Computed values

With one-shot HSE06 on r2SCAN+rVV10 orbitals and geometries, we obtain for an isolated slab with 6 metal-atom layers built from bulk ferroelectric Pca21 Hf0.5Zr0.5O2 in the (100) orientation (c is the polar axis, cation planes alternate between Hf and Zr, in-plane strain +1.5% (biaxial), nothing adsorbed) (remark: not checked against measurements; it may have no barrier to the lower form; only metastable; the k-mesh can miss a band edge) an electron affinity E_vac − E_C (bulk E_C, surface with positive bound polarization charge) of 2.89 eV and an E_vac − E_CBM(bulk) at the negative polar face of 3.06 eV.

Calculations on a free-standing (100) slab of tetragonal (P42/nmc) ZrO2 with 8 cation layers (ε_∥ = +1.5% (biaxial), both faces clean, (hkl) in the 3.6 × 3.6 × 5.2 Å setting) with one-shot HSE06 on r2SCAN+rVV10 orbitals and geometries (remark: not checked against measurements; it may have no barrier to the lower form; only metastable; the k-mesh can miss a band edge) yield an electron affinity from the bulk CBM, averaged over both surfaces of 1.94 eV.

With one-shot HSE06 on r2SCAN+rVV10 orbitals and geometries, we obtain for a free-standing TiO2(101) thin film (rutile, P42/mnm, 4 cation layers) (no adsorbates) (remark: not checked against measurements; one-shot gaps come out too wide in this compound; the k-mesh can miss a band edge) an electron affinity from the bulk CBM, averaged over both surfaces of 3.77 eV.

With r2SCAN+rVV10, we obtain for an unsupported (111) nanosheet comprising 5 cationic layers of m-HfO2 (P21/c) (with 3 adsorbed NH3 per face in a 49 Å² surface unit cell) (remark: not checked against measurements; sensitive to the arrangement of H; the k-mesh can miss a band edge) an electron affinity from the bulk CBM, averaged over both surfaces of -0.08 eV.

Calculations on an unsupported (0001) nanosheet of 6 cation layers taken from the wurtzite polymorph of AlN (P6_3mc) (2×2 slab, positive and negative faces covered with NH2⁻ and H⁺, respectively, at 3 per 33 Å² each) with HSE06 on r2SCAN+rVV10 geometries (remark: not checked against measurements; sensitive to the arrangement of H; the k-mesh can miss a band edge) yield an electron affinity E_vac − E_C (bulk E_C, surface with positive bound polarization charge) of 0.69 eV and an E_vac − E_CBM(bulk) at the negative polar face of -0.91 eV.